formula	space group	case	functional	Monte Carlo electron mobility along the field [cm²/Vs]
chalcopyrite BeGeAs₂	-	bands: hse06, direction: fastest, kelvin: 300, field: 100, length: 50	ensemble Monte Carlo (on r2SCAN's valleys corrected by HSE06)	660
MgLi₃GeP₃	Cc	bands: hse06, direction: fastest, kelvin: 300, field: 100, length: 50	ensemble Monte Carlo (on r2SCAN's valleys corrected by HSE06)	82
zinc blende gallium(III) phosphide	F4̄3m	bands: hse06, direction: fastest, kelvin: 300, field: 100, length: 50	ensemble Monte Carlo (on r2SCAN's valleys corrected by HSE06)	250
AlBeAsTe	R3m	bands: hse06, direction: fastest, kelvin: 300, field: 100, length: 50	ensemble Monte Carlo (on r2SCAN's valleys corrected by HSE06)	400